Simulation summary

## low-density amorphous InGaZnO4 (5.53 g/cm³), Ga atom (bonded to 4 O; 3.38 Å from the defect) at interstitial H (charge +1; as a hydroxyl; nearest metals Ga at 2.3 Å, Ga at 2.3 Å, Zn at 2.5 Å, In at 2.9 Å and In at 3.0 Å)
r2SCAN meta-GGA results
remark: not checked against measurements; a learned potential made the glass; includes a lasting rearrangement of the glass; without the cell's charged background, about 0.2 eV higher per unit of positive charge; with the core hole its sign may differ
Ga 1s BE shift (initial state only) vs. mean Ga BE of the defect-free film: 0.51 eV
ΔE_B(Ga 1s, initial state) with respect to the same site in the defect-free cell: 0.23 eV